Calculations on palladium cobaltate delafossite with r²SCAN yield a density of 8.01 g/cm³, a cohesive energy of 4.70 eV/atom and a states at Fermi level of 0.125 per eV per atom.